Simulation summary

compound	space group	theory	result
Sr8PdGe2	C2/m	DFT-r2SCAN	volume-normalized absorption cross section of a small nanosphere in water (400–700 nm) 24 μm²/μm³; volume-normalized absorption cross section of a small nanosphere in water (700–1350 nm) 7.8 μm²/μm³
Y2CoSi	Amm2	DFT-r2SCAN	Curie transition temperature 344 K; mean-field transition temperature T_MF 523 K; Curie–Weiss temperature 523 K; total magnon bandwidth W_mag 570 meV
ordered Hf2Sn0.5Ge0.5	P4/mcc	DFT-r2SCAN	volume-normalized absorption cross section of a small nanosphere in water (400–700 nm) 14 μm²/μm³; volume-normalized absorption cross section of a small nanosphere in water (700–1350 nm) 5.8 μm²/μm³
YMg2In	F-43m	DFT-r2SCAN	interband contribution to ε_2 at 0.5 eV 77; interband contribution to ε_2 at 0.75 eV 90; interband contribution to ε_2 at 1 eV 37; interband contribution to ε_2 at 1.25 eV 15; interband contribution to ε_2 at 1.5 eV 14; interband contribution to ε_2 at 2 eV 31
La2Pt	Pnma	DFT-r2SCAN	free-carrier plasma frequency 2.84 eV; v_F,rms 2.99 ×10⁵ m/s; ρ_0λ product 19.3 ×10⁻¹⁶ Ω m²; ħω_p,min 2.27 eV; largest intraband plasma frequency 3.37 eV; electrical resistivity times electron mean free path (ρ·λ) for transport along the best axis 14.4 ×10⁻¹⁶ Ω m²
Y5Rh4Ir	P4/mmm	DFT-r2SCAN	Ir-projected spin moment magnitude from a calculation with spin-orbit coupling 0.22 μB; total spin mag. moment incl. SO coupling 0.19 μB per formula unit
PtRh2S4	Fd-3m	DFT-r2SCAN	reflectance at a wavelength of 450 nm 48 %; reflectance at a wavelength of 550 nm 46 %; reflectance at a wavelength of 633 nm 48 %; reflectance at a wavelength of 650 nm 48 %
MgPu2O8	C2/m	DFT-r2SCAN	E above hull 129 meV/atom; energy of cohesion 5.18 eV atom⁻¹; ρ 7.52 g/cm3; formation energy with SOC -2.448 eV atom⁻¹